Calculated properties

crystal	space group	functional	net magnetic moment μ [μB per atom]
Y7Pt2Se2	Imm2	r2SCAN+rVV10	0.0